Simulation summary

formula & symmetry & theory & result \\
\hline
LaNiNb$_2$N$_4$ & Cmcm, No. 63 & r2SCAN meta-GGA & ⟨q$_{Bader}$⟩(La) 1.80 e; ⟨q$_{Bader}$⟩(Ni) 0.42 e; ⟨q$_{Bader}$⟩(Nb) 2.13 e; ⟨q$_{Bader}$⟩(N) -1.62 e \\
BaNpS3 & Pnma & r2SCAN+rVV10 & ⟨q$_{Bader}$⟩(Ba) 1.52 e; ⟨q$_{Bader}$⟩(Np) 2.04 e; ⟨q$_{Bader}$⟩(S) -1.19 e \\
Au$_8$Zn & I4/mmm, No. 139 & r2SCAN meta-GGA & ⟨q$_{Bader}$⟩(Au) -0.09 e; ⟨q$_{Bader}$⟩(Zn) 0.73 e \\
Ga2GeSe4 & Cccm & r2SCAN meta-GGA & ⟨q$_{Bader}$⟩(Ga) 1.07 e; ⟨q$_{Bader}$⟩(Ge) 0.83 e; ⟨q$_{Bader}$⟩(Se) -0.74 e \\
La$_8$P$_3$SeS$_4$ & R$\bar{3}$m, No. 166 & r2SCAN+rVV10 & ⟨q$_{Bader}$⟩(La) 1.63 e; ⟨q$_{Bader}$⟩(P) -1.85 e; ⟨q$_{Bader}$⟩(Se) -1.44 e; ⟨q$_{Bader}$⟩(S) -1.51 e \\
AgZnAl & P3m1 & r2SCAN meta-GGA & ⟨q$_{Bader}$⟩(Ag) -0.47 e; ⟨q$_{Bader}$⟩(Zn) -0.20 e; ⟨q$_{Bader}$⟩(Al) 0.66 e \\
Zr$_2$Ni$_2$Ga & P4/mbm, No. 127 & r2SCAN meta-GGA & ⟨q$_{Bader}$⟩(Zr) 1.51 e; ⟨q$_{Bader}$⟩(Ni) -1.22 e; ⟨q$_{Bader}$⟩(Ga) -0.58 e \\
SrCaAg2Bi2 & P3m1 & r2SCAN+rVV10 & ⟨q$_{Bader}$⟩(Sr) 1.39 e; ⟨q$_{Bader}$⟩(Ca) 1.41 e; ⟨q$_{Bader}$⟩(Ag) -0.43 e; ⟨q$_{Bader}$⟩(Bi) -0.97 e \\
Hf$_4$ZrC$_4$ & I4/m, No. 87 & r2SCAN meta-GGA & ⟨q$_{Bader}$⟩(Hf) 1.81 e; ⟨q$_{Bader}$⟩(Zr) 1.49 e; ⟨q$_{Bader}$⟩(C) -2.18 e \\
Tl$_2$Cu$_3$(SeO$_3$)$_6$ & P$\bar{1}$, No. 2 & r2SCAN+U & ⟨q$_{Bader}$⟩(Tl) 1.72 e; ⟨q$_{Bader}$⟩(Cu) 1.28 e; ⟨q$_{Bader}$⟩(Se) 2.07 e; ⟨q$_{Bader}$⟩(O) -1.10 e \\
NaCaMgCrSi$_4$O$_{12}$ & C2, No. 5 & r2SCAN+U & ⟨q$_{Bader}$⟩(Na) 0.89 e; ⟨q$_{Bader}$⟩(Ca) 1.63 e; ⟨q$_{Bader}$⟩(Mg) 1.77 e; ⟨q$_{Bader}$⟩(Cr) 1.95 e; ⟨q$_{Bader}$⟩(Si) 3.32 e; ⟨q$_{Bader}$⟩(O) -1.63 e \\
YScSn & P4/nmm, No. 129 & r2SCAN meta-GGA & ⟨q$_{Bader}$⟩(Y) 1.31 e; ⟨q$_{Bader}$⟩(Sc) 1.10 e; ⟨q$_{Bader}$⟩(Sn) -2.41 e \\
Ba2CdPuS5 & Cmc21 & r2SCAN+rVV10 & ⟨q$_{Bader}$⟩(Ba) 1.49 e; ⟨q$_{Bader}$⟩(Cd) 0.86 e; ⟨q$_{Bader}$⟩(Pu) 1.95 e; ⟨q$_{Bader}$⟩(S) -1.16 e \\
TcO$_2$F & Imma, No. 74 & r2SCAN meta-GGA & ⟨q$_{Bader}$⟩(Tc) 2.45 e; ⟨q$_{Bader}$⟩(O) -0.88 e; ⟨q$_{Bader}$⟩(F) -0.69 e \\
MnCo$_5$ & P$\bar{6}$2m, No. 189 & r2SCAN meta-GGA & ⟨q$_{Bader}$⟩(Mn) 0.47 e; ⟨q$_{Bader}$⟩(Co) -0.09 e \\
La$_3$Co$_7$Pt$_2$ & R$\bar{3}$m, No. 166 & r2SCAN meta-GGA & ⟨q$_{Bader}$⟩(La) 1.25 e; ⟨q$_{Bader}$⟩(Co) -0.27 e; ⟨q$_{Bader}$⟩(Pt) -0.92 e \\
SrAgAuGa$_2$ & Imm2, No. 44 & r2SCAN meta-GGA & ⟨q$_{Bader}$⟩(Sr) 1.44 e; ⟨q$_{Bader}$⟩(Ag) -0.32 e; ⟨q$_{Bader}$⟩(Au) -1.02 e; ⟨q$_{Bader}$⟩(Ga) -0.05 e \\
C7H8BrNO & P-1 & r2SCAN+rVV10 & ⟨q$_{Bader}$⟩(C) 0.24 e; ⟨q$_{Bader}$⟩(H) 0.12 e; ⟨q$_{Bader}$⟩(O) -1.23 e; ⟨q$_{Bader}$⟩(N) -1.35 e; ⟨q$_{Bader}$⟩(Br) -0.09 e \\
CsK$_2$MoS$_4$ & Fmm2, No. 42 & r2SCAN+rVV10 & ⟨q$_{Bader}$⟩(Cs) 0.79 e; ⟨q$_{Bader}$⟩(K) 0.82 e; ⟨q$_{Bader}$⟩(Mo) 1.55 e; ⟨q$_{Bader}$⟩(S) -1.00 e \\
BaNdFe$_2$O$_5$ & Pmma, No. 51 & r2SCAN+U & ⟨q$_{Bader}$⟩(Ba) 1.57 e; ⟨q$_{Bader}$⟩(Nd) 2.20 e; ⟨q$_{Bader}$⟩(Fe) 1.57 e; ⟨q$_{Bader}$⟩(O) -1.38 e \\
AgCu$_2$F$_6$ & C2/m, No. 12 & r2SCAN+U & ⟨q$_{Bader}$⟩(Ag) 1.30 e; ⟨q$_{Bader}$⟩(Cu) 1.44 e; ⟨q$_{Bader}$⟩(F) -0.70 e \\
ScRhSn & P6$_3$/mmc, No. 194 & r2SCAN meta-GGA & ⟨q$_{Bader}$⟩(Sc) 1.53 e; ⟨q$_{Bader}$⟩(Rh) -1.33 e; ⟨q$_{Bader}$⟩(Sn) -0.20 e \\
AuScSnSeS$_2$ & Cmcm, No. 63 & r2SCAN meta-GGA & ⟨q$_{Bader}$⟩(Au) -0.01 e; ⟨q$_{Bader}$⟩(Sc) 1.87 e; ⟨q$_{Bader}$⟩(Sn) 1.09 e; ⟨q$_{Bader}$⟩(Se) -0.99 e; ⟨q$_{Bader}$⟩(S) -0.98 e \\
V$_6$PtGa & Amm2, No. 38 & r2SCAN meta-GGA & ⟨q$_{Bader}$⟩(V) 0.52 e; ⟨q$_{Bader}$⟩(Pt) -2.13 e; ⟨q$_{Bader}$⟩(Ga) -0.96 e \\